Calculated properties

| compound | functional | remark | Hf–N bond length in the adsorbate [Å] | N–H bond length in the adsorbate [Å] |
|---|---|---|---|---|
| Hf(NH2)(HI)I adsorbed on the Hf/N termination of HfN(100) | rev-vdW-DF2 | some starts fell apart, so it may be short-lived | 2.18 | 1.03 |